LaCo2AsN(112) slab in #63, outermost layer Co, subsurface As by r2SCAN meta-GGA -> surface energy 0.95 J/m2
Mg2InGa2(100) slab in #127, outermost layer a half layer of In, subsurface Ga by r2SCAN meta-GGA -> surface energy 0.61 J/m2
Mg5TiZn6 in Cmmm, (001) surface, ending in half a plane of Mg over 3 Zn by r2SCAN meta-GGA -> surface energy 1.07 J/m2
dihafnium sulfide(10-11) slab in #194, outermost layer HfS, subsurface Hf by r2SCAN meta-GGA -> surface energy 2.02 J/m2
cubic Laves phase YPt2(110) slab, outermost layer a half layer of Pt, subsurface YPt by r2SCAN meta-GGA -> surface energy 1.52 J/m2
K3Ag2F7 in Ccce, (010) surface, ending in F over K by r2SCAN meta-GGA -> surface energy 0.26 J/m2
InCrF6 in R-3, (11-20) surface, ending in F over F and F by r2SCAN+U -> surface energy 1.00 J/m2
Mg5CdS6 in C2/m, (10-1) surface, ending in Mg5CdS6 over Mg5CdS6 by r2SCAN meta-GGA -> surface energy 0.47 J/m2
Ca3PI3(310) slab in #214, outermost layer a half layer of Ca2P2I2, subsurface Ca by r2SCAN+rVV10 -> surface energy 0.47 J/m2
Mg2Ni3P(0001) slab in #166, outermost layer a half layer of P, subsurface Mg by r2SCAN meta-GGA -> surface energy 1.42 J/m2
PdHfF6 in R-3, (10-11) surface, ending in half a plane of Pd over F by r2SCAN meta-GGA -> surface energy 0.49 J/m2
Pt3Sb(112) slab in #139, outermost layer a half layer of Pt, subsurface Pt by r2SCAN meta-GGA -> surface energy 1.13 J/m2
ZnHf(SO4)3(11-20) slab in #161, outermost layer 4 O, subsurface S and S by r2SCAN meta-GGA -> surface energy 0.73 J/m2
Sc5SeS4 in Immm, (010) surface, ending in Sc5SeS4 over Sc5SeS4 by r2SCAN meta-GGA -> surface energy 0.57 J/m2
Ca2Cu6P5 in I4/mmm, (107) surface, ending in Cu over CuP by r2SCAN meta-GGA -> surface energy 0.63 J/m2
LaMn2Si2B(100) slab in #123, outermost layer a half layer of MnSi2, subsurface LaMnB by r2SCAN meta-GGA -> surface energy 1.65 J/m2
CaCu2Si2 in I4/mmm, (103) surface, ending in Cu over Si by r2SCAN meta-GGA -> surface energy 1.20 J/m2
Sr2Sn(101) slab in #62, outermost layer Sr, subsurface Sn by r2SCAN meta-GGA -> surface energy 0.78 J/m2
spinel magnesium scandium selenide(111) slab, outermost layer a half layer of Sc, subsurface Mg by r2SCAN meta-GGA -> surface energy 0.76 J/m2
Ag2Te4O11(010) slab in #2, outermost layer 2 O, subsurface O by r2SCAN meta-GGA -> surface energy 0.72 J/m2
calcium tungstate(110) slab in #141, outermost layer 2 O, subsurface CaW by r2SCAN meta-GGA -> surface energy 0.60 J/m2
alpha-arsenic telluride(201) slab in #12, outermost layer Te, subsurface Te and As by r2SCAN+rVV10 -> surface energy 0.22 J/m2
La3ScO6 in R-3, (01-12) surface, ending in O (out of LaO2) over LaO (out of LaO2) and La by r2SCAN meta-GGA -> surface energy 1.17 J/m2
MgZr2Ti in P4/mmm, (100) surface, ending in half a plane of MgTi over 2 Zr by r2SCAN meta-GGA -> surface energy 1.73 J/m2
ferroelectric lithium niobate(11-20) slab, outermost layer a half layer of O, subsurface a half layer of O and O by r2SCAN meta-GGA -> surface energy 1.19 J/m2
DyNi2P2(001) slab in #139, outermost layer a half layer of Dy, subsurface P by r2SCAN meta-GGA -> surface energy 1.49 J/m2
Sc2Fe3Si(10-12) slab in #194, outermost layer Sc, subsurface 2 Fe, Sc and Fe by r2SCAN meta-GGA -> surface energy 2.01 J/m2
Cu2CdSiSe2S2 in C2, (101) surface, ending in Cu2CdSiSe2S2 over Cu2CdSiSe2S2 by r2SCAN meta-GGA -> surface energy 0.48 J/m2
magnesium perchlorate(011) slab in #14, outermost layer O, subsurface a half layer of O, Cl and 2 O by r2SCAN meta-GGA -> surface energy 0.24 J/m2
pyrite-type RhSe2 in Pa-3, (111) surface, ending in 3 Se over Se by r2SCAN meta-GGA -> surface energy 0.61 J/m2
CuGa3P2Se2(001) slab in #115, outermost layer a half layer of Cu, subsurface Se by r2SCAN meta-GGA -> surface energy 0.37 J/m2
Hf2Ag(001) slab in #139, outermost layer a half layer of Ag, subsurface Hf by r2SCAN meta-GGA -> surface energy 1.46 J/m2